ZnSbS3 (space group C2/m, no. 12) | PET-MAD-S 1.6+D3(BJ) (machine-learned potential) | lowest optical phonon frequency at Γ (imaginary shown as negative) 33.81 cm^-1
Ca2AgAu (space group Amm2, no. 38) | PET-OMAD-S (machine-learned potential) | lowest optical phonon frequency at Γ (imaginary shown as negative) 73.97 cm^-1
InHCl (space group I4/mmm, no. 139), at 4 gigapascals | HSE06 hybrid DFT | lowest optical phonon frequency at Γ (imaginary shown as negative) 35.61 cm^-1
In5AlAs3Bi3 (space group P3m1), -3% uniaxial strain along [11-20] | DFT (PBEsol) | lowest optical phonon frequency at Γ (imaginary shown as negative) 16.76 cm^-1